Relaxed structures from a DFT study of the reaction NiCp(NO)* → Ni(Cp)* + NO* on Ni/Si-terminated NiSi(111) precovered with 5.2 Cl per nm²

They can include metastable forms and reference structures, such as a clean host or a free molecule. Learned potentials proposed many of the starting structures, and made any amorphous part.

A slab (Cl6Ni42Si48), relaxed in rev-vdW-DF2 with the first 51 atoms held:
96
Lattice="12.2077 0 0 -3.6401 9.4845 0 0 0 25" pbc="T T F"
Si 10.925 0.632 6
Si 5.643 3.794 6
Si 0.36 6.955 6
Ni 10.224 2.833 6.214
Ni 4.942 5.995 6.214
Ni -0.341 9.156 6.214
Si 5.426 0.475 6.349
Si 0.144 3.637 6.349
Si 7.069 6.798 6.349
Si 1.746 1.488 6.425
Si 8.671 4.65 6.425
Si 3.389 7.811 6.425
Ni 3.874 2.291 6.56
Ni -1.409 5.453 6.56
Ni 5.516 8.614 6.56
Si 8.455 1.331 6.774
Si 3.172 4.492 6.774
Si -2.11 7.654 6.774
Ni 6.365 2.25 7.511
Ni 1.083 5.412 7.511
Ni 8.008 8.573 7.511
Ni -0.119 1.743 7.78
Ni 6.806 4.905 7.78
Ni 1.523 8.066 7.78
Si 9.998 2.662 8.517
Si 4.716 5.824 8.517
Si -0.567 8.985 8.517
Ni 2.372 1.702 8.731
Ni 9.297 4.863 8.731
Ni 4.015 8.025 8.731
Si 6.102 0.357 8.942
Si 4.499 2.505 8.866
Si 0.82 3.518 8.942
Si -0.783 5.667 8.866
Si 7.745 6.68 8.942
Si 6.142 8.828 8.866
Ni 8.229 1.16 9.077
Ni 2.947 4.321 9.077
Ni -2.336 7.483 9.077
Si 0.603 0.2 9.291
Si 7.528 3.361 9.291
Si 2.246 6.522 9.291
Ni 10.721 1.119 10.028
Ni 5.438 4.28 10.028
Ni 0.156 7.441 10.028
Ni 4.236 0.612 10.296
Ni -1.046 3.773 10.296
Ni 5.879 6.934 10.296
Si 2.147 1.531 11.033
Si 9.072 4.692 11.033
Si 3.789 7.854 11.033
Ni 6.712 0.568 11.232
Ni 1.44 3.746 11.205
Ni 8.345 6.912 11.299
Si 8.855 1.369 11.416
Si 3.584 4.511 11.416
Si -0.126 5.559 11.441
Si -1.711 7.698 11.426
Si 6.802 8.721 11.392
Si 5.179 2.385 11.469
Ni 7.325 3.162 11.541
Ni 0.395 0.04 11.586
Ni 2.035 6.33 11.568
Si -0.304 2.241 11.757
Si 6.602 5.371 11.774
Si 1.327 8.544 11.767
Ni 4.476 6.303 12.593
Ni 9.724 3.094 12.734
Ni 3.281 2.594 12.837
Ni 4.942 8.956 12.818
Ni -0.847 9.418 12.772
Ni -1.986 5.792 12.854
Si 6.567 0.284 13.626
Si 1.286 3.507 13.562
Ni 0.479 5.678 13.631
Ni 7.397 8.759 13.568
Ni 5.773 2.549 13.665
Si 8.187 6.548 13.673
Ni -0.48 1.878 13.909
Si 7.822 3.452 13.865
Ni 1.184 8.181 13.926
Si 4.181 4.363 13.992
Ni 6.338 5.093 13.956
Si 2.583 6.377 13.962
Si -2.753 9.459 14.005
Si 9.576 1.082 14.095
Si 5.774 7.326 14.249
Si -1 7.422 14.178
Si 4.233 0.977 14.271
Si -1.1 4.147 14.274
Cl 0.615 1.104 15.886
Cl 8.987 1.198 16.113
Cl -1.402 7.529 16.248
Cl 4.042 1.102 16.338
Cl -1.459 4.168 16.316
Cl 5.298 7.221 16.277
